Calculations on the (110) surface of Heusler FeCo2In (Fm-3m) (8.3 Å film) with DFT-PBE yield a net magnetization of 1.30 Bohr magnetons per atom.
Calculations on the (110) surface of L10 FeNi (P4/mmm) (8.7 Å film) with WC yield a net magnetization of 1.68 Bohr magnetons per atom.
Calculations on a (001) film of Co (about 14 Å thick) with LDA (VWN) yield a net magnetization of 1.61 Bohr magnetons per atom.
With DFT-PBE, we obtain for ThCr2Si2-type LaCo2P2 a net magnetization of 0.18 Bohr magnetons per atom. As measured, it has a saturation moment per atom of 0.16 μB.